Calculated properties

revPBE run on Ba2SnGeO6 (P4/mmm), superlattice, 1/1 stacking finished: calculated bandgap energy = 0.15 eV